Compound & Symmetry & Functional & Result & experimental value \\
\hline
W2ReOsB2 & Fmm2 & r2SCAN meta-GGA & net moment 0.00 μB/atom & - \\
RhTeI & P2$_1$/m & r2SCAN+D4 & density 7.03 g/cm³; energy above competing phases 9 meV/atom & - \\
GdPt2HgIn6 & I4/mmm & r2SCAN meta-GGA & density 10.46 g/cm³; energy above competing phases 4 meV/atom; cohesive energy 3.59 eV/atom; states at Fermi level 0.31 per eV per atom & - \\
Ra2ScNbO6 & I4/mmm & r2SCAN meta-GGA & volume 14.5 Å³/atom & - \\
ZnNi$_3$Fe$_2$O$_8$ & Cm & r2SCAN meta-GGA & lead of parallel spins over the best other order -118 meV per magnetic atom & - \\
Ag$_2$GeTe$_3$ & Cmc2$_1$ & HSE06 hybrid DFT & theoretical band gap 0.70 eV & Ag2GeTe3 (phase not stated): band gap = 0.25 eV (thermal gap, transport) \\
PtTaS$_2$ & P6$_3$/mmc & r2SCAN meta-GGA & shear modulus 66 GPa; Young's modulus 172 GPa & - \\
Sr$_2$Bi$_5$O$_8$Cl$_3$ & P4/mmm & r2SCAN+rVV10 & energy of formation -1.85 eV/atom & - \\
HfNi$_{12}$Ga$_3$ & P4/mmm & r2SCAN meta-GGA & density 9.89 g/cm³; energy above competing phases 5 meV/atom; cohesive energy 4.75 eV/atom; states at Fermi level 0.56 per eV per atom & - \\
Li$_2$MnF$_4$ & P2$_1$/c & r2SCAN+U & energy of formation -3.05 eV/atom & - \\
Rb$_3$Mn$_2$F$_9$ & C2 & r2SCAN+U+rVV10 & density 4.04 g/cm³; energy above competing phases 54 meV/atom & - \\
tetragonal HoNi₂Ge₂ & I4/mmm & r2SCAN meta-GGA & density 9.03 g/cm³; energy above competing phases -41 meV/atom; states at Fermi level 0.60 per eV per atom & - \\